Simulation summary

We ran r2SCAN meta-GGA on NbFeB (P-62m) and found that its stabilisation energy of non-collinear magnetic order with respect to the lowest-energy collinear order is 16.3 meV per magnetic atom, its stabilisation energy of non-collinear magnetic order at fixed crystal structure is 16.5 meV per magnetic atom, its energy gain of noncoplanar order over the lowest coplanar or collinear state is 0.0 meV per magnetic atom, its energy gain of the lowest magnetic state found (collinear or noncollinear) over the trial's own order is 19.5 meV per magnetic atom, its spin-spin angle θij of the nearest noncollinear pair is 120 degrees and its resultant moment per magnetic site with spin orientations relaxed is 0.00 μ_B.

We ran r2SCAN meta-GGA on manganese chromite (MnCr2O4) (Fd-3m, cubic) and found that its stabilisation energy of non-collinear magnetic order with respect to the lowest-energy collinear order is 0.0 meV per magnetic atom, its stabilisation energy of non-collinear magnetic order at fixed crystal structure is 0.8 meV per magnetic atom, its energy gain of noncoplanar order over the lowest coplanar or collinear state is 0.0 meV per magnetic atom, its energy gain of the lowest magnetic state found (collinear or noncollinear) over the trial's own order is 1.9 meV per magnetic atom, its resultant moment per magnetic site with spin orientations relaxed is 0.07 μ_B and its magnetization allowing for noncollinear spins is 0.03 T.